PBEsol gives the band of the bend of OH bonded to Ge (one mode per cell) at the reacting site after the step H2O(g) → OH* + H* (at the two atoms of one dimer (bare Ge and bare Ge)) on Si(001)-(2×1):H surface (termination intact outside the sites involved) (cell area 2.4 nm²) (remark: not checked against measurements; the product may have lower forms; rough, from few k-points) a sum of the two in-plane components of the infrared intensity per cell of 150 km/mol.

rev-vdW-DF2 predicts that the band of the bend of OH bonded to Si (mixed with the rock of CH3 bonded to N; the higher in wavenumber of 2 such; 2 modes per cell) at the reacting site before the step O-H* + O-Hf(C5H5)(NMe2)2* → (O)2Hf(C5H5)(NMe2)* + HNMe2 (earlier: HfCp(NMe2)3 binds at O-H and loses NMe2 as HNMe2) on amorphous SiO₂ with 4.1 OH/nm² (cell area 1.5 nm²) (remark: not checked against measurements; one small patch, and a learned potential made the glass) has an IIR per cell (E ⊥ surface) of 14 km/mol.